When the recoil ejection of SiF from the surface of F/Si(100) at a coverage of 3.4 nm⁻² (substrate initially bare with p(2×2) buckled dimers) (T = 0 K, supercell area 1.18 nm², one trajectory following a 8.549 eV outward normal recoil of the whole SiF species, with its Si atom 1.52 Å deeper than the topmost atom and 3 Si–Si bonds to the surface) is calculated with r²SCAN molecular dynamics, the greatest force pulling the SiF back is 4.67 eV/Å, the rise of the SiF at the greatest force is 1.02 Å, the angle of its flight from the normal (as the SiF comes clear) is 45 degrees, the kinetic energy of its lateral motion (as the SiF comes clear) is 0.37 eV, the kinetic energy of its rotation and vibration (as the SiF comes clear) is 0.03 eV and the kinetic energy of the slab (as the SiF comes clear) is 0.82 eV.